BeS (P63mc), electrons / r²SCAN + SOC / S (300 K, doping 1e+18 cm⁻³): -500 μV/K / S (300 K, doping 1e+19 cm⁻³): -305 μV/K / S (300 K, doping 1e+20 cm⁻³): -127 μV/K / S (300 K, doping 1e+21 cm⁻³): -23 μV/K
AuSb2S2 (P21/m), electrons in the conduction band / r²SCAN + SOC (remark: The undoped crystal's own electrons and holes change the coefficient by 10 μV/K or more up to 10²⁰ per cm³ at 300 K, up to 10²¹ at 600 K and up to 10²¹ at 900 K, and the second set's often at heavier doping and lower temperature too. Those values, of which some even have their sign reversed, hang on the overlap, and on giving electrons and holes the same relaxation time. r2SCAN can close a real gap. HSE06 gives these bands no gap) / S (300 K, doping 1e+18 cm⁻³): 4 μV/K / S (300 K, doping 1e+19 cm⁻³): 4 μV/K / S (300 K, doping 1e+20 cm⁻³): 3 μV/K / S (300 K, doping 1e+21 cm⁻³): 0 μV/K
CaAu2O4 (I41/a), holes / r²SCAN + SOC / S (300 K, doping 1e+18 cm⁻³): 604 μV/K / S (300 K, doping 1e+19 cm⁻³): 408 μV/K / S (300 K, doping 1e+20 cm⁻³): 228 μV/K / S (300 K, doping 1e+21 cm⁻³): 130 μV/K
CdBeS2 (Pmc21), electrons in the conduction band / r²SCAN + SOC / S (300 K, doping 1e+18 cm⁻³): -324 μV/K / S (300 K, doping 1e+19 cm⁻³): -144 μV/K / S (300 K, doping 1e+20 cm⁻³): -40 μV/K
K4PdP2S8 (P-1), holes / r²SCAN + SOC / S (300 K, doping 1e+18 cm⁻³): 687 μV/K / S (300 K, doping 1e+19 cm⁻³): 489 μV/K / S (300 K, doping 1e+20 cm⁻³): 292 μV/K / S (300 K, doping 1e+21 cm⁻³): 109 μV/K
Ag2HgSnSe3S (Cm), holes / r²SCAN + SOC (remark: The undoped crystal's own electrons and holes change the coefficient by 10 μV/K or more up to 10¹⁸ per cm³ at 300 K, up to 10¹⁹ at 600 K and up to 10²⁰ at 900 K, and the second set's often at heavier doping and lower temperature too. Those values, of which some even have their sign reversed, hang on the gap, and on giving electrons and holes the same relaxation time. r2SCAN usually makes a gap too narrow. HSE06 gives these bands a gap of 0.57 eV) / S (300 K, doping 1e+18 cm⁻³): 122 μV/K / S (300 K, doping 1e+19 cm⁻³): 326 μV/K / S (300 K, doping 1e+20 cm⁻³): 172 μV/K / S (300 K, doping 1e+21 cm⁻³): 72 μV/K
BaSn(PO4)2 (C2/m), electrons in the conduction band / HSE06 + SOC / S (300 K, doping 1e+18 cm⁻³): -434 μV/K / S (300 K, doping 1e+19 cm⁻³): -242 μV/K / S (300 K, doping 1e+20 cm⁻³): -87 μV/K / S (300 K, doping 1e+21 cm⁻³): -25 μV/K
MgCdGe2As4 (I-4), electrons in the conduction band / HSE06 + SOC / S (300 K, doping 1e+18 cm⁻³): -181 μV/K / S (300 K, doping 1e+19 cm⁻³): -57 μV/K / S (300 K, doping 1e+20 cm⁻³): -55 μV/K